Computed values

We ran r2SCAN+SOC on Sn-site In (InSn) in ordered Sn0.125Si0.375Ge0.5 (Fmm2, #42) (1/4 substitution) and found that its substitutional energy is 0.40 eV. We ran HSE06 on Cu substituting for Zn in AgZnBi (C2/m) (1 in 8) and found that its DOS near EF (about ±0.4 eV) is 0.209 states/eV per atom. We ran TM on Al-site Hg (HgAl) in Al2CoFe (P4/mmm, #123) (doped with 25% mercury and biaxially strained by +2.25% in the (001) plane) and found that its DOS near EF (about ±0.4 eV) is 0.660 states/eV per atom, its near-EF spin polarization is -32.95 %, its cell spin magnetic moment is 4.058 μB and its maximum local spin moment is 2.208 μB. When TaTi2Sb(110) surface (P4/mmm, #123) (thickness t = 7.3 Å) is calculated with r²SCAN, the work function Φ is 4.27 eV. When In-site Ga (GaIn) in In3RhMg3 (P63/mmc, #194) (1/12 substitution) is calculated with r²SCAN, the unit-cell edge length a is 8.627 Å, the c-axis lattice parameter is 4.431 Å, the average distance from the dopant site to its 11 nearest neighbors is 3.049 Å and the atomic volume change ΔΩ/Ω0 is -1.334 %. When Ta4GaTe4S4 (F-43m) is calculated with MS1, the DOS near EF (about ±0.4 eV) is 0.610 states/eV per atom. We ran LDA on AlAgAu2(110) surface (P4/mmm, #123) (thickness t = 8.7 Å) and found that its work function Φ is 4.94 eV. When Pt2YSrP2(11-20) surface (P-3m1, #164) (thickness t = 4.1 Å) is calculated with HSE06 (remark: doubtful: it includes the strain energy of another functional's geometry), the surface energy γ is 1.26 J m-2. When KNCO(11-20) surface (R3m, #160) (thickness t = 12.5 Å) is calculated with r2SCAN+rVV10, the E_vac − E_CBM is 0.98 eV. When Co-site Pt (PtCo) (4-fold site) in Co6FeP4 (P-6m2, #187) (1/18 substitution) is calculated with r2SCAN+rVV10 (remark: not the ground state; doubtful: it includes the strain energy of another functional's geometry), the substitutional energy is 0.64 eV. We ran PBEsol on a neutral Pt vacancy in Sc4Pt2AuAg (R-3m) (32-atom cell, from the pure elements) and found that its formation energy is 2.99 eV. We ran PBEsol on PbCs2F6(11-20) surface (P-3m1, #164) (thickness t = 9.6 Å) and found that its surface energy γ is 0.24 J m-2.